[TASK] interstitial H near the a-Al₂O₃/a-SiO₂ interface, 0.3 Å into the amorphous SiO2 from interface 2, bonded to 1 O at charge +1, bonded to 1 Al at charge -1 (remark: one site in one model; a metastable level in HSE06; the H stays a proton, with its electrons on the stack's own atoms; the same calculation in HSE06 missed its lab check): (+1/0) charge transition level above the a-Al₂O₃ VBM = 4.46 eV, (0/-1) charge transition level above the a-Al₂O₃ VBM = 1.70 eV
[rev-vdW-DF2] BCl₃ on TiN(111) covered by a full layer of O at the positions the next N atoms would take, coverage 1.08 per nm², intact (remark: not checked against measurements; an idealized termination): adsorption energy E_ads (negative = exothermic) = -0.34 eV
[GGA-PBEsol] Si₀.₅Ge₀.₅(100)-(2×1):H (one H bonded to each dimer atom), band of the Hf-Si stretch of Si bonded to three Ge and Hf (mixed with the motion of the slab's own bonds; Hf-Cl stretch of Cl bonded to Hf; one mode per cell) at the reacting site after the step Si-H* + HfCl4 → Si-HfCl3* + HCl, 1.2 nm² cell (remark: not checked against measurements; one random arrangement of the alloy; the product may have lower forms; less sure, as it couples to atoms that were held): absolute IR intensity A per cell (E-field perpendicular to the surface) = 14 km/mol
[transition-state theory on HSE06-D3(BJ)//r2SCAN+rVV10] GaN(10-10) with adsorbed NH₂ (one per top Ga) and H (one per top N), reaction N-H* + MoO2Cl2 → N-MoO2Cl* + HCl (first ligand exchange), 0.99 nm² cell (remark: r2SCAN+rVV10 missed its lab check on barriers; a higher saddle may lie on the way; the products lie above the transition state): log10(k/s⁻¹) from the adsorbed state at 100 °C = 4.2, log10(k/s⁻¹) from the adsorbed state at 200 °C = 5.9, log10(k/s⁻¹) from the adsorbed state at 300 °C = 7.0, log10(k/s⁻¹) from the adsorbed state at 400 °C = 7.8
[r2SCAN on r2SCAN+rVV10 geometries] substrate-free TiO₂ film (tetragonal rutile, P42/mnm) with (110) orientation and 4 layers of cations, 2×1 cell, with 1 H2O taken up on each face per 38 Å² cell (remark: not checked against measurements; these methods wrongly put other TiO2 phases below rutile): E − E(bulk P42/mnm rutile + free H₂O) at 0 K = 71.6 meV per cation
[DD-PBE0 on r2SCAN geometries] copper interstitial in amorphous WO₃, Fermi level at mid-gap (remark: not checked against measurements; a learned potential made the glass): ground-state charge state = 2 e
[r²SCAN] amorphous InGaZnO₄ (a-InGaZnO₄), O atom (bonded to 2 In, 1 Ga and 1 Zn; 3.87 Å from the defect) at an O vacancy holding one H (charge +1; as H on metal; the missing O was bonded to 1 In, 1 Ga and 1 Zn; nearest metals In at 1.9 Å, Ga at 2.3 Å, Zn at 2.4 Å, In at 2.8 Å and In at 3.4 Å) (remark: such values missed their lab check; a learned potential made the glass): oxygen-17 quadrupolar coupling C_Q = -2.30 MHz, quadrupolar asymmetry parameter ηQ = 0.53
[TASK] Si on C's site near the interface of SiO2 on 4H-SiC(11-20), 6.8 Å into the 4H-SiC from interface 2, at a site bonded to 4 Si (remark: one site in one model; the same calculation in HSE06 missed its lab check): defect effective U parameter centered on charge state +1 = 0.35 eV
[r²SCAN] bulk SiGe (F-43m) in which 0.926% of the silicon sites are occupied by antimony (impurity density 2.2×10²⁰ cm⁻³), ordered alloy, periodic array of neutral dopants, at the undoped r2SCAN lattice, no spin-orbit coupling (remark: not checked against measurements): energy of the L valley above the CBM (undoped) = 0.421 eV, L-valley energy relative to the conduction band edge (doped minus undoped) = 0.012 eV
[HSE06 on r2SCAN+rVV10 geometries] a free-standing (001) film of 8 cation layers cut from polar orthorhombic (Pca21) Hf0.5Zr0.5O2, polar axis c, Hf and Zr in alternate planes, with 1 × (OH⁻ added on the positive face and H⁺ added on the negative face) per 26 Å² cell (remark: not checked against measurements; sensitive to the arrangement of H): difference in vacuum energy level, positively poled face minus negatively poled face = 0.39 eV
[r2SCAN on r2SCAN+rVV10 geometries] H/Si(100)-(2×1) (1 ML, one H per dimer atom), reacted SnCl4 (split into Cl3Sn (on Si) and Cl (on Si)), coverage 0.85 per nm² (remark: other products may be lower): ΔVL on adsorption with respect to the adsorbate-free substrate = 1.00 eV
[B2GP-PLYP-D3(BJ)//ωB97X-D3(BJ)] gaseous SnH3(SiMe3), name: trihydrido(trimethylsilyl)tin (remark: not checked against measurements; the ion is at best metastable): electron affinity E(optimized neutral) − E(optimized anion) = -0.47 eV, VDE (anion) = 0.80 eV
[r2SCAN+rVV10] bare monoclinic HfO2(001), surface Hf atom (bonded to 5 O, and to S of the adsorbate; 0.8 Å below the adsorbate-free surface's top heavy atom) beside reacted EtSH (split into C2H5S (on Hf) and H (on O)), coverage 0.95 per nm² (remark: the surface is metastable, as it has a lower form; other products may be lower): shortest Hf–O bond = 2.02 Å, longest Hf–O bond = 2.34 Å, interatomic distance of the Hf-S bond (substrate to adsorbate) = 2.63 Å
[scalar-relativistic PBE0] isolated neutral Li–Cr atom pair, lowest electronic state found, spin-unrestricted (remark: unlike r2SCAN's): excess of α over β electrons at an interatomic distance of 0.25 Å = 1
[PBE0-D3(BJ)/SMD//B3LYP-D4] the aqueous cleavage of the Si-H bond of Si(SiH3)(SnH3)(OH)-H (a cluster model of SiGeSn) by water, 3 further explicit waters, in pure water, an alternative to the lowest path found, associative path (remark: this method missed its lab check; a structure keeps a stray imaginary mode): largest free energy barrier at 25 °C measured from the reactants or any preceding minimum = 101.6 kJ mol⁻¹
[HSE06 on r2SCAN+rVV10 geometries] PbTiO₃ perovskite, (001) film at -1% biaxial strain, space group P4mm (remark: not checked against measurements; functionals give different space groups): calculated Eg = 2.9 eV